* C12H6Cl2N4O5 [P-1]: HSE06 hybrid DFT computed energy gap 3.04 eV